Computed values

Task: estimate the HSE06 ΔSCF on r2SCAN geometries result for a Zn atom (with a share of the trapped electrons; neighbours O at 1.98, 2.02 and 2.11 Å; nearest metal In at 2.62 Å; 1.27 Å from the defect) at an O vacancy (charge 0; the missing O was bonded to 2 In and 1 Zn; nearest metals Zn at 1.3 Å, In at 2.1 Å, In at 2.2 Å, Ga at 2.9 Å and Ga at 3.0 Å) in amorphous indium gallium zinc oxide with an atomic ratio of In:Ga:Zn = 2:1:3 (remark: not checked against measurements; a learned potential made the glass).
Answer: ΔEB(Zn 2p) with respect to the pristine-film Zn average 0.09 eV

Task: estimate the LAK ΔSCF on r2SCAN geometries result for a Zn atom (with a share of the trapped electrons; neighbours O at 1.95, 1.96 and 2.34 Å; nearest metal In at 2.53 Å; 0.93 Å from the defect) at an O vacancy with one H 2.9 Å away (charge -1; as H on metal; the missing O was bonded to 2 In and 2 Ga; the metals nearest to the vacant site are Zn at 0.9 Å, In at 2.2 Å, In at 2.4 Å, Ga at 2.6 Å and Zn at 3.4 Å) in amorphous indium gallium zinc oxide with an atomic ratio of In:Ga:Zn = 2:3:1 (remark: not checked against measurements; a learned potential made the glass; metals trap two of the electrons, and in HSE06 such forms are almost never as stable as charge +1; without the cell's charged background, about 0.2 eV higher per unit of positive charge).
Answer: ΔEB(Zn 2p) with respect to the pristine-film Zn average 0.27 eV

Task: estimate the r2SCAN ΔSCF result for a Zn atom (with a share of the trapped electrons; neighbours O at 1.94 and 2.10 Å; H at 1.89 Å; nearest metal Zn at 2.47 Å; 1.53 Å from the defect) at an O vacancy holding one H (charge -1; as H on metal; the missing O was bonded to 1 In and 3 Zn; nearest metals Zn at 1.5 Å, Zn at 1.9 Å, In at 2.2 Å, Zn at 2.7 Å and Zn at 2.9 Å) in indium zinc oxide (amorphous, 1 In per 3 Zn) (remark: not checked against measurements; a learned potential made the glass; it may ionize in a larger cell; metals trap two of the electrons, and in HSE06 such forms are almost never as stable as charge +1; without the cell's charged background, about 0.2 eV higher per unit of positive charge).
Answer: ΔEB(Zn 2p) with respect to the pristine-film Zn average 0.21 eV

Q: What does HSE06 ΔSCF give for a Zn atom (bonded to 2 O at 1.93 to 1.96 Å, 1 Zn at 2.57 Å and 1 Al at 2.64 Å; 1.7 Å from the defect's centre; 0.7 Å into the amorphous In3GaZn2O8 from the interface) at an O vacancy (charge 0; 0.4 Å into the amorphous Al2O3 from the interface) in a stack of bilayer of a-Al2O3 on top of a-In3GaZn2O8 (remark: atoms' shifts narrowly missed their lab check; one small model of the interface)?
A: The ΔEB(Zn 2p) relative to the same atom in the defect-free system is 0.01 eV.

Q: What does HSE06 ΔSCF on r2SCAN geometries give for a Zn atom (with a share of the trapped electrons; neighbours O at 1.92, 2.04 and 2.14 Å; nearest metal Ga at 2.35 Å; 2.36 Å from the defect) at an O vacancy holding one H (charge -1; as H on metal; the missing O was bonded to 2 Ga and 1 Zn; nearest metals Ga at 1.8 Å, Ga at 1.8 Å, Zn at 2.4 Å, Zn at 3.0 Å and Zn at 3.3 Å) in amorphous Ga-Zn oxide (Ga:Zn = 1:1) (remark: not checked against measurements; a learned potential made the glass; metals trap two of the electrons; without the cell's charged background, about 0.2 eV higher per unit of positive charge)?
A: The ΔEB(Zn 2p) with respect to the pristine-film Zn average is -0.11 eV.

Q: What does HSE06 ΔSCF on r2SCAN geometries give for a Zn atom (neighbours O at 1.90, 1.92 and 1.96 Å; nearest metal Zn at 2.91 Å; 2.24 Å from the defect) at an O vacancy (charge +2; the missing O was bonded to 2 In and 2 Zn; nearest metals In at 2.2 Å, Zn at 2.2 Å, In at 2.3 Å, Zn at 2.8 Å and Zn at 3.4 Å) in indium zinc oxide (amorphous, 1 In per 2 Zn) (remark: not checked against measurements; a learned potential made the glass; without the cell's charged background, about 0.2 eV higher per unit of positive charge)?
A: The ΔEB(Zn 2p) with respect to the pristine-film Zn average is 0.85 eV.

Q: What does r2SCAN ΔSCF give for a Zn atom (neighbours O at 1.91, 1.93 and 2.02 Å; H at 1.71 Å; nearest metal Zn at 2.72 Å; 1.71 Å from the defect) at interstitial H (charge -1; as H on metal; nearest metals Zn at 1.7 Å, In at 1.9 Å, Zn at 2.7 Å, Zn at 2.8 Å and Zn at 3.0 Å) in indium zinc oxide (amorphous, 1 In per 5 Zn) (remark: not checked against measurements; a learned potential made the glass; usually not the lowest form at this charge; includes a lasting rearrangement of the glass; without the cell's charged background, about 0.2 eV higher per unit of positive charge)?
A: The ΔEB(Zn 2p) with respect to the pristine-film Zn average is 0.12 eV.

Q: What does LAK ΔSCF on r2SCAN geometries give for a Zn atom (with a share of the trapped electrons; neighbours O at 1.94, 1.95 and 2.01 Å; nearest metal In at 2.56 Å; 3.58 Å from the defect) at interstitial H (charge -1; as a hydroxyl; nearest metals Zn at 2.3 Å, Zn at 2.4 Å, Ga at 2.6 Å, Zn at 2.6 Å and In at 3.0 Å) in amorphous indium gallium zinc oxide with an atomic ratio of In:Ga:Zn = 1:3:6 (remark: not checked against measurements; a learned potential made the glass; metals trap two of the electrons, and in HSE06 such forms are almost never as stable as charge +1; includes a lasting rearrangement of the glass; without the cell's charged background, about 0.2 eV higher per unit of positive charge)?
A: The ΔEB(Zn 2p) with respect to the pristine-film Zn average is -0.37 eV.

Task: estimate the HSE06 ΔSCF on r2SCAN geometries result for a Zn atom (neighbours O at 1.98, 1.99 and 2.00 Å; H at 1.60 Å; nearest metal Zn at 2.77 Å; 1.6 Å from the defect) at an O vacancy holding two H (charge 0; as two H on metals; the missing O was bonded to 1 Ga and 2 Zn; nearest metals Ga at 1.9 Å, Zn at 1.9 Å, Zn at 2.1 Å, Zn at 3.1 Å and Ga at 3.3 Å) in amorphous indium gallium zinc oxide with an atomic ratio of In:Ga:Zn = 1:1:2 (remark: not checked against measurements; a learned potential made the glass).
Answer: ΔEB(Zn 2p) with respect to the pristine-film Zn average 0.06 eV

Task: estimate the LAK ΔSCF on r2SCAN geometries result for a Zn atom (with a share of the trapped electrons; neighbours O at 1.89, 2.04 and 2.07 Å; nearest metal In at 2.56 Å; 2.62 Å from the defect) at interstitial H (charge -1; as a hydroxyl; nearest metals Zn at 2.6 Å, Zn at 2.7 Å, In at 2.7 Å, Ga at 3.0 Å and Zn at 3.2 Å) in amorphous indium gallium zinc oxide with an atomic ratio of In:Ga:Zn = 2:1:2 (remark: not checked against measurements; a learned potential made the glass; it may ionize in a larger cell; metals trap two of the electrons, and in HSE06 such forms are almost never as stable as charge +1; includes a lasting rearrangement of the glass; without the cell's charged background, about 0.2 eV higher per unit of positive charge).
Answer: ΔEB(Zn 2p) with respect to the pristine-film Zn average -0.04 eV

Q: What does HSE06 ΔSCF on r2SCAN geometries give for a Zn atom (with a share of the trapped electrons; neighbours O at 1.96, 1.99 and 2.04 Å; nearest metal Ga at 2.39 Å; 4.61 Å from the defect) at an O vacancy holding one H (charge -1; as H on metal; the missing O was bonded to 1 In, 1 Ga and 2 Zn; nearest metals Zn at 1.9 Å, Zn at 2.0 Å, Ga at 2.2 Å, In at 2.2 Å and Ga at 3.4 Å) in amorphous indium gallium zinc oxide with an atomic ratio of In:Ga:Zn = 1:4:1 (remark: not checked against measurements; a learned potential made the glass; metals trap two of the electrons, and in HSE06 such forms are almost never as stable as charge +1; includes a lasting rearrangement of the glass; without the cell's charged background, about 0.2 eV higher per unit of positive charge)?
A: The ΔEB(Zn 2p) with respect to the pristine-film Zn average is -0.11 eV.

Q: What does HSE06 ΔSCF give for a Zn atom (bonded to 3 O at 1.94 to 2.10 Å and 1 Zn at 2.61 Å; 1.7 Å from the defect's centre; 2.6 Å into the amorphous InGaZn4O7 from the interface) at an O vacancy (charge 0; 2.7 Å into the amorphous InGaZn4O7 from the interface) in a stack of amorphous HfO2 on amorphous InGaZn4O7 (remark: atoms' shifts narrowly missed their lab check; one small model of the interface)?
A: The ΔEB(Zn 2p) relative to the same atom in the defect-free system is 0.12 eV.

Q: What does r2SCAN ΔSCF give for a Zn atom (with a share of the trapped electrons; neighbours O at 1.95, 1.99 and 2.05 Å; nearest metal In at 2.54 Å; 4.71 Å from the defect) at interstitial H (charge -1; as a hydroxyl; nearest metals Zn at 2.3 Å, In at 2.6 Å, Ga at 2.8 Å, In at 2.9 Å and Zn at 3.0 Å) in amorphous indium gallium zinc oxide with an atomic ratio of In:Ga:Zn = 5:1:3 (remark: not checked against measurements; a learned potential made the glass; it may ionize in a larger cell; metals trap two of the electrons, and in HSE06 such forms are almost never as stable as charge +1; without the cell's charged background, about 0.2 eV higher per unit of positive charge)?
A: The ΔEB(Zn 2p) with respect to the pristine-film Zn average is -0.07 eV.

Q: What does r2SCAN ΔSCF give for a Zn atom (neighbours O at 1.93, 1.95 and 1.97 Å; H at 1.64 Å; nearest metal Ga at 2.92 Å; 1.64 Å from the defect) at an O vacancy with one H 2.2 Å away (charge -1; as H on metal; the missing O was bonded to 2 Ga and 1 Zn; the metals nearest to the vacant site are Ga at 1.4 Å, Ga at 1.6 Å, Zn at 2.4 Å, Ga at 2.7 Å and Zn at 3.1 Å) in gallium zinc oxide (amorphous, 5 Ga per 1 Zn) (remark: not checked against measurements; a learned potential made the glass; metals trap two of the electrons; without the cell's charged background, about 0.2 eV higher per unit of positive charge)?
A: The ΔEB(Zn 2p) with respect to the pristine-film Zn average is -0.21 eV.

Task: estimate the r2SCAN ΔSCF result for a Zn atom (neighbours O at 2.00, 2.08 and 2.19 Å; H at 1.69 Å; nearest metal Zn at 2.71 Å; 1.69 Å from the defect) at an O vacancy with one H 2.8 Å away (charge -1; as H on metal; the missing O was bonded to 1 Ga and 2 Zn; the metals nearest to the vacant site are Zn at 1.5 Å, Ga at 1.6 Å, Zn at 1.9 Å, Zn at 3.2 Å and Zn at 3.5 Å) in amorphous Ga-Zn oxide (Ga:Zn = 1:5) (remark: not checked against measurements; a learned potential made the glass; metals trap two of the electrons, and in HSE06 such forms are almost never as stable as charge +1; without the cell's charged background, about 0.2 eV higher per unit of positive charge).
Answer: ΔEB(Zn 2p) with respect to the pristine-film Zn average 0.15 eV

Q: What does r2SCAN ΔSCF give for a Zn atom (neighbours O at 1.87, 1.95, 2.17 and 2.27 Å; nearest metal Ga at 3.14 Å; 3.82 Å from the defect) at an O vacancy (charge +2; the missing O was bonded to 3 In and 1 Ga; nearest metals In at 2.0 Å, In at 2.2 Å, Ga at 2.4 Å, In at 2.8 Å and Zn at 3.6 Å) in low-density a-InGaZnO4 (ρ = 4.75 g/cm³) (remark: not checked against measurements; a learned potential made the glass; includes a lasting rearrangement of the glass; without the cell's charged background, about 0.2 eV higher per unit of positive charge)?
A: The ΔEB(Zn 2p) with respect to the pristine-film Zn average is 0.11 eV.

Task: estimate the PBEsol ΔSCF on HSE06 geometries result for a Zn atom (bonded to 3 O at 1.89 to 1.97 Å and 1 F at 2.14 Å; bonded to the added F; 4.2 Å into the amorphous InGaZnO4 from the interface) at an O vacancy with added F (charge +1; 3.5 Å into the amorphous InGaZnO4 from the interface) in a stack of SiO2 on InGaZnO4 (both amorphous, model 2) (remark: atoms' shifts narrowly missed their lab check; one small model of the interface).
Answer: ΔEB(Zn 2p) relative to the same atom in the defect-free system 0.74 eV, Zn 2p initial-state shift referenced to the same atom without the defect 0.66 eV and final-state contribution to the Zn 2p core-level shift relative to the same atom without the defect 0.08 eV

Q: What does r2SCAN ΔSCF give for a Zn atom (neighbours O at 1.90, 1.95 and 2.02 Å; H at 1.66 Å; nearest metal Zn at 2.81 Å; 1.66 Å from the defect) at an O vacancy holding one H (charge +1; as H on metal; the missing O was bonded to 4 Zn; nearest metals Zn at 1.7 Å, Zn at 2.0 Å, Zn at 2.2 Å, Zn at 2.7 Å and Zn at 3.2 Å) in amorphous Ga-Zn oxide (Ga:Zn = 1:2) (remark: not checked against measurements; a learned potential made the glass; without the cell's charged background, about 0.2 eV higher per unit of positive charge)?
A: The ΔEB(Zn 2p) with respect to the pristine-film Zn average is 0.35 eV.

Task: estimate the LAK ΔSCF on r2SCAN geometries result for a Zn atom (neighbours O at 1.89, 1.97, 1.98 and 2.00 Å; nearest metal Zn at 2.66 Å) in amorphous indium gallium zinc oxide with an atomic ratio of In:Ga:Zn = 1:2:1 (non-defective cell, melt-quench realization 7) (remark: not checked against measurements; a learned potential made the glass).
Answer: ΔEB(Zn 2p) with respect to the pristine-film Zn average 0.15 eV